DFT results

Within derived from AMSET without the carriers' screening of phonons (r2SCAN's bands fitted to HSE06's, with spin-orbit coupling), and from the phonons' Boltzmann equation (r2SCAN), In4Ba5Te4S7 (space group Imm2) is found to have a p-type zT_max at 900 K with κ_lat extrapolated from 300 K of 0.228.
Within derived from AMSET without the carriers' screening of phonons (r2SCAN's bands fitted to HSE06's, with spin-orbit coupling), and from the phonons' Boltzmann equation (r2SCAN), GaZn2CuTe4 (space group I-42m) is found to have a p-type zT_max at 900 K with κ_lat extrapolated from 300 K of 0.5.
Within derived from AMSET without the carriers' screening of phonons (r2SCAN's bands fitted to HSE06's, with spin-orbit coupling), and from the phonons' Boltzmann equation (r2SCAN+rVV10), Zn2CdTe3 (space group Cc) is found to have a p-type zT_max at 900 K with κ_lat extrapolated from 300 K of 0.619.
Within derived from AMSET without the carriers' screening of phonons (r2SCAN's bands fitted to HSE06's, with spin-orbit coupling), and from the phonons' Boltzmann equation (r2SCAN), Li2MgGeO4 (space group Pc) is found to have a p-type zT_max at 900 K with κ_lat extrapolated from 300 K of 0.0193.
Within derived from AMSET without the carriers' screening of phonons (r2SCAN's bands fitted to HSE06's, with spin-orbit coupling), and from the phonons' Boltzmann equation (r2SCAN), gamma-orthorhombic B is found to have a p-type zT_max at 900 K with κ_lat extrapolated from 300 K of 0.374.